Computed values

* polar o-phase (Pca21) Hf0.5Zr0.5O2 (010) film with 2 layers of metal ions and vacuum on both sides, [001] polar axis, Hf and Zr on alternating atomic planes, H2O adsorbed on both surfaces at 2 per 27 Å² each: r2SCAN+rVV10 (remark: not checked against measurements) change from the bulk in the spacing between cation layers 1 and 2 (counted from the surface, mean of both faces) -1.3 %